crystal, case, functional, remark, result
amorphous SiO2 with 4.1 OH per nm², "surface O atom (bonded to 2 Si, and to Zr of the adsorbate; 1.2 Å below the adsorbate-free surface's top heavy atom; one of 2 alike) beside intact adsorbed Zr(NMe2)4, coverage 0.69 per nm²", r²SCAN+rVV10, "one small patch, and a learned potential made the glass; the surface is metastable, as it has a lower form; at best metastable, as a reacted form is lower", d_min(O–Si) 1.62 Å; longest O–Si bond length 1.68 Å; O(surface)-Zr(adsorbate) bond distance 2.51 Å
TS3 structure on the Ti–O cleavage pathway of Ti(OH)3-OTi(OH)3 (a molecular model of TiO2) reacting with HF in water, "3 further explicit waters, etchant at 1 mol/L, a path on which the metal first binds the new group; at this point: Ti-O breaks", B3LYP-D4/C-PCM, -, distance between the central Ti and the leaving O 2.756 Å; magnitude of the imaginary wavenumber 82 cm^-1
amorphous InGaZnO4, "In atom (bonded to 5 O; 2.72 Å from the defect) at an O vacancy holding one H (charge +1; as H on metal; the missing O was bonded to 2 In and 1 Ga; nearest metals Ga at 1.9 Å, In at 2.1 Å, In at 2.7 Å, In at 3.5 Å and In at 3.6 Å)", HSE06 on r²SCAN geometries, "such values missed their lab check, which had only other elements; a learned potential made the glass", QCC C_Q for In-115 -294 MHz
Si3N4, "Si PKA, β-Si3N4 structure, bonded to 4 N, 182-atom cell at 0 K, kicked along [0.18 -0.36 0.18 -1], 49° from pointing at a bonded neighbour, on a line that passes 0.8 Å from the Si atom 4.1 Å ahead, one trajectory after a recoil of 67.5 eV", r2SCAN, not checked against measurements, maximum potential energy along the trajectory relative to the perfect crystal 48.80 eV